DFT results

AgAlS2 in Amm2 (on the lattice of AgAlSe2) was studied in HSE06 (remark: doubtful: a control may not isolate what it is meant to, or may not be quite as described), where its optical reflectivity at a wavelength of 589 nm equals 18.52 %, its refractive index n (λ = 589 nm) equals 2.502, its optical extinction coefficient at a wavelength of 589 nm equals 0.135, its refractive index n (λ = 193 nm) equals 2.322 and its optical extinction coefficient at a wavelength of 193 nm equals 1.290. In the lab, unstrained AgAlS2 (chalcopyrite, I-42d) shows a refractive index of 2.3.
Within PBEsol, ZrIr₃B (zirconium iridium boride) in Pm3̄m (using the SmIr₃B cell parameters) is found to have an optical reflectivity at a wavelength of 589 nm of 45.46 %, a refractive index n (λ = 589 nm) of 4.874, an optical extinction coefficient at a wavelength of 589 nm of 1.116, a refractive index n (λ = 193 nm) of 1.848 and an optical extinction coefficient at a wavelength of 193 nm of 1.833.
Within PBEsol+D3(BJ), AgAuS₂ (silver gold sulfide) in C2/m (+2.25% biaxial strain parallel to (010)) is found to have an optical reflectivity at a wavelength of 589 nm of 52.29 %, a refractive index n (λ = 589 nm) of 2.485, an optical extinction coefficient at a wavelength of 589 nm of 2.948, a refractive index n (λ = 193 nm) of 1.436 and an optical extinction coefficient at a wavelength of 193 nm of 2.015.
Within PBEsol, the Ir-Hg-Ga compound Ir₂HgGa in P4/mmm (remark: doubtful) is found to have an optical reflectivity at a wavelength of 589 nm of 48.83 %, an optical extinction coefficient at a wavelength of 589 nm of 2.723 and a refractive index n (λ = 193 nm) of 2.412.
Within PBEsol, Na2PbSiSe4 in I-42m (remark: doubtful: two programs disagree under PBEsol) is found to have an optical reflectivity at a wavelength of 589 nm of 22.01 % and an optical extinction coefficient at a wavelength of 589 nm of 1.203.
Ba₃GeO₄ in P4/mmm was studied in r2SCAN, where its optical reflectivity at a wavelength of 589 nm equals 19.21 %, its refractive index n (λ = 589 nm) equals 2.546, its optical extinction coefficient at a wavelength of 589 nm equals 0.177, its refractive index n (λ = 193 nm) equals 1.526 and its optical extinction coefficient at a wavelength of 193 nm equals 1.111.
Within OFR2, Cr in Im-3m (+1% biaxial strain in the (001) plane) is found to have an optical reflectivity at a wavelength of 589 nm of 64.25 %, a refractive index n (λ = 589 nm) of 4.817, an optical extinction coefficient at a wavelength of 589 nm of 4.478, a refractive index n (λ = 193 nm) of 0.663 and an optical extinction coefficient at a wavelength of 193 nm of 2.014. Experiment gives unstrained Cr (Im-3m) a refractive index of 3.215 (at 564 nm).
Within LDA, Ta₆GaSi (tantalum gallium silicide) in P6̄m2 is found to have an optical reflectivity at a wavelength of 589 nm of 57.27 %, a refractive index n (λ = 589 nm) of 3.675, an optical extinction coefficient at a wavelength of 589 nm of 3.542, a refractive index n (λ = 193 nm) of 1.814 and an optical extinction coefficient at a wavelength of 193 nm of 2.632.
Within SCAN, the Sr-Mg-Ag-Ga compound Sr₂MgAg₄Ga₃ in P4̄m2 is found to have an optical reflectivity at a wavelength of 589 nm of 69.94 %, a refractive index n (λ = 589 nm) of 1.422, an optical extinction coefficient at a wavelength of 589 nm of 3.613, a refractive index n (λ = 193 nm) of 0.987 and an optical extinction coefficient at a wavelength of 193 nm of 1.637.
Within r2SCAN, SbNiF₆ in R3̄ (remark: doubtful: two programs disagree under PBEsol) is found to have an optical reflectivity at a wavelength of 589 nm of 23.02 %.
CuAsN₂ in Fdd2 (I4̄-type ordering) was studied in AK13, where its optical reflectivity at a wavelength of 589 nm equals 31.73 %, its refractive index n (λ = 589 nm) equals 3.235, its optical extinction coefficient at a wavelength of 589 nm equals 1.009, its refractive index n (λ = 193 nm) equals 2.139 and its optical extinction coefficient at a wavelength of 193 nm equals 1.124.
Within SCAN, Mn₃AuN (manganese gold nitride) in P4̄m2 (+3% biaxial strain parallel to (110)) is found to have an optical reflectivity at a wavelength of 589 nm of 48.06 %, a refractive index n (λ = 589 nm) of 2.524, an optical extinction coefficient at a wavelength of 589 nm of 2.650, a refractive index n (λ = 193 nm) of 1.637 and an optical extinction coefficient at a wavelength of 193 nm of 1.905.
Within PBEsol, Al₆N₂P₃As in P3m1 (at a pressure of 8 GPa) is found to have an optical reflectivity at a wavelength of 589 nm of 27.21 %, a refractive index n (λ = 589 nm) of 3.175, an optical extinction coefficient at a wavelength of 589 nm of 0.130, a refractive index n (λ = 193 nm) of 1.828 and an optical extinction coefficient at a wavelength of 193 nm of 2.624.